Calculated properties

| Compound | Symmetry | Case | Theory | Remark | Result |
|---|---|---|---|---|---|
| bare monoclinic-phase ZrO2 (-111) substrate | - | Br atom (bonded to H, and to Zr of the surface) of intact adsorbed HBr, coverage 0.75 per nm² | HSE06 ΔSCF on r²SCAN+rVV10 geometries | its lab check passed, but had no case like this; at best metastable, as a reacted form is lower | E_B(Br 3d5/2) (adsorbate-free surface E_vac = 0, calibrated to one experimental line) 76.80 eV |
| gallium(III) arsenide | - | gallium–oxygen defect pair (Ga_As–O_As), charge -1, atom: Ga with 4 Ga at 2.34 to 2.41 Å, part of the defect | PBEsol ΔSCF on r²SCAN geometries | such values missed their lab check, which had only other elements; one k-point can split like atoms by about 0.3 eV | Ga 2p core-electron binding energy shift (ΔCEBE) relative to the pristine lattice -1.61 eV |
| amorphous Ga-Zn oxide (Ga:Zn = 2:1) | - | O atom (of a hydroxyl; neighbours Ga at 1.94 Å (which has 4 O), Zn at 2.11 Å (4 O), Zn at 2.14 Å (4 O); H at 0.974 Å; 0.97 Å from the defect) at interstitial H (charge +1; as a hydroxyl; nearest metals Ga at 2.4 Å, Zn at 2.5 Å, Zn at 2.6 Å, Ga at 2.8 Å and Ga at 3.1 Å) | HSE06 ΔSCF on r²SCAN geometries | a learned potential made the glass; without the cell's charged background, about 0.2 eV higher per unit of positive charge | O 1s BE shift vs. mean O BE of the defect-free film 2.45 eV |
| the gas-phase oxidative addition Rh(Me-amd)(CO)2 + Cl2 → Rh(Me-amd)Cl2(CO)2 | - | Me-amd: N,N'-dimethylacetamidinate | PW6B95-D3(BJ)//ωB97X-D3(BJ) | the same calculation in ωB97M-V missed its lab check on activation energies; spin-contaminated | ΔH‡(298 K) relative to separated reactants on the singlet surface 21.5 kJ/mol |
| amorphous SiOCN with 11% H (modelled as Si40O40N18C10H14) | - | reaction Si-O + CH3OH → Si-OCH3 + H-O of one molecule with one Si-O bond, at one 1.62 Å bond picked as typical, with the attacked Si bonded to 2 O and 2 N, and the leaving O to 2 Si at an angle of 130° to the bond | r²SCAN on r²SCAN+rVV10 geometries | not checked against measurements; the glass is a bond-switching model | relative energy ΔE of the reactant complex (free gas + empty glass = 0) 0.17 eV |
| amorphous InGaZnO_x (In/Ga/Zn molar ratio 2/3/1) | - | O atom (bonded to 3 In and 1 Ga at 1.95 to 2.32 Å), defect-free, quenched sample 4 | HSE06 on r²SCAN geometries | such values missed their lab check; a learned potential made the glass; the sign means little, as η is near 1 | ¹⁷O quadrupolar coupling constant C_Q -3.44 MHz |
| polar orthorhombic (Pca21) Hf0.5Zr0.5O2 with Al on 6.25% of the cation sites and H on 3.12% of the anion sites | - | stress-free, one quasi-random Hf15Zr15Al2O62H2 cell, single domain, axis 1 the long one and 3 along the polarization as counted from fluorite | r²SCAN+rVV10 | - | clamped-ion contribution to the piezoelectric constant e33 0.57 C m⁻²; ionic contribution to the piezoelectric coefficient e33 -2.11 C m⁻²; clamped-ion elastic constant C33 439 GPa |
| AgCl(100) | - | reaction Ag(py)* + pyridine(g) → Ag(py)2* (py = pyridine) at a top Ag atom (originally bonded to 4 Cl), 1.81 nm² cell | ωB97M-V//r²SCAN+rVV10 | not checked against measurements; a state may be metastable; the whole slab distorted, so it may not be the real surface | energy change on ligand uptake -0.72 eV |
| Pb on Mo's site in free-standing monolayer 2H-MoS2 | - | - | HSE | the same atoms are lower as another defect; such sites, shapes and spins missed their lab check | nearest-neighbor distance of the Pb atom (to S) in the +1 charge state 2.61 Å; net Bader charge of Pb in the +1 charge state 1.22 e; nearest-neighbor distance of the Pb atom (to S) in the 0 charge state 2.59 Å; net Bader charge of Pb in the 0 charge state 1.21 e; N_↑ − N_↓ (q = -1) 1 μ_B; nearest-neighbor distance of the Pb atom (to S) in the -1 charge state 2.57 Å |
| rhombohedral antimony(III) telluride | R-3m, No. 166 | bismuth on the tellurium site, on the 6c site with 3 Sb neighbours at a mean 3.00 Å | r²SCAN+rVV10 | - | Bader charge of the Bi atom in charge state -1 0.14 e |
| corundum (aluminum oxide) | - | zinc–zinc defect pair (Zn_Al–Zn_Al), in its lowest form at each charge | HSE | the supercell may bias an open shell's anisotropy; not checked against measurements | sensitivity of the defect formation energy to biaxial tensile strain in the (001) plane, charge state -1, electron chemical potential at the VBM -361 meV/%; rate of change of the formation energy with uniaxial-stress tensile strain along [100], q = -1, Fermi energy at the valence band edge, lowest value over orientations -155 meV/%; formation energy change per unit tensile strain under [100] uniaxial stress, highest value over orientations, q = -1, E_F at the valence band maximum -110 meV/% |
| Si-terminated TaSi2(10-12) surface with one Si atom at 1.9 Å depth replaced by H | - | H sits at the side of the vacancy, whose formation is included | BEEF-vdW on rescaled rev-vdW-DF2 geometries | the same calculation in rev-vdW-DF2 missed its lab check on pure metals; metastable, as a structure with a displaced host atom lies over 1 eV lower | E_f(H_Si) with μ_H = ½ E(H2, g) and μ_Si from bulk Si 2.70 eV; segregation energy E_seg with respect to the same type of site at a depth of 4.2 Å (negative if this site is favoured) 0.10 eV |